Calculated properties

## ThTi2O6 (#15), +1% uniaxial strain along [010], other dimensions held
r²SCAN+rVV10 results
remark: doubtful
hole effective mass (harmonic mean over directions): 2.313 m0

## SnSi11 (R3)
optB88-vdW results
hole effective mass (harmonic mean over directions): 0.257 m0

## Ge2Sb2Se2Te3 (Cm), +1.5% biaxial strain in the (001) plane
PBE results
energy difference ΔE with respect to the unstrained lattice: 3.068 meV per atom
average in-plane stress (tensile positive): 1.055 GPa

## W4Mo2Ir3Ag3 (#6)
PET-OMAD-S (machine-learned potential) results
G_Hill: 107.6 GPa
Young's modulus (Voigt–Reuss–Hill average): 284.7 GPa
Poisson's ratio (Voigt–Reuss–Hill average): 0.323
v_L (polycrystal): 4.963 km/s
transverse sound velocity v_t of the polycrystalline aggregate: 2.538 km/s
Debye temperature from elastic constants: 342.2 K

## AgAuF4 (#140)
HSE06@PBE results
computed minimum direct band gap: 3.214 eV

## ScAlN2 (#166)
PBE results
cell volume per atom: 10.0 A^3/atom

## ScGaO3 (#155)
r2SCAN results
computed minimum direct band gap: 4.577 eV

## ScTaO4 (#36), +1.5% uniaxial strain along [010]
SevenNet-0 (machine-learned potential) results
cell volume per atom: 13.1 A^3/atom

## VMoSSeTe2 (#156), at 0.5 GPa
PBE+D3(BJ) results
magnetization M: 0.13 μB per atom

## CuAu-I ordered GaInAs2, at 1.5 GPa
r²SCAN0 results
computed E_gap: 1.71 eV
experimental value: Ga0.5In0.5As (alloy, F-43m): band gap = 0.72 eV (polycrystal, 300 K, direct, n = 5e16 to 2.5e18 cm-3, photoconductivity)

## GeSiAs2O (#9)
PBEsol results
remark: without LO-TO splitting
highest-frequency Γ mode without LO–TO splitting: 815 cm⁻¹

## β-LiAl, at 2.5 GPa
rSCAN results
electronic density of states near the Fermi level (within about 0.2 eV): 0.134 states/eV per atom

## CrPSe4, nanosheet
HSE06 results
EA: 4.82 eV

## Ga4PAs2Sb (#6)
PET-OMat-S (machine-learned potential) results
bulk modulus B: 58 GPa

## Al7P4As3 (#160), R3m order with 29% unlike pairs
PBE results
computed minimum direct band gap: 2.074 eV

## EuCo8P5 (#59)
PBE+U results
cell volume per atom: 12.3 A^3/atom